[r2SCAN] wurtzite GaN [P63mc], Mn on Ga's site next to a vacancy of N, net spin 5 μB at charge 0 and 4 μB at charge -1 (remark: such values missed their lab check): emission width at 0 K (hole capture at charge -1) = 0.38 eV
[r2SCAN] 4H-silicon carbide [#186], Ge-on-Si substitution next to a Ti-on-Si substitution, first defect on the hexagonal (h) and second on the cubic (k) Si site, net magnetic moment 0 μB when the charge is 0 and 1 μB when it is -1 (remark: the pair isn't bound at some charges; one charge would lose its carrier to a band; such values missed their lab check): emission width at 0 K (hole capture at charge -1) = 0.36 eV
[HISS] alpha-Al2O3 [R-3c], Pt on Al's site, net spin 2 μB at charge -1 and 1 μB at charge -2 (remark: one charge is never the lowest (negative U); such values missed their lab check): emission width at 0 K (electron capture at charge -1) = 0.58 eV, emission width at 0 K (hole capture at charge -2) = 0.61 eV
[r2SCAN] ordered Hf0.5Zr0.5O2 [#7], O vacancy defect next to H in an interstitial position, O site, CN = 1 Hf + 2 Zr, ⟨d⟩ = 2.11 Å, M = 0 μB (q = +1) and 1 μB (q = 0) (remark: one charge is never the lowest (negative U); the host also self-traps holes; such values missed their lab check): emission width at 0 K (hole capture at charge 0) = 0.51 eV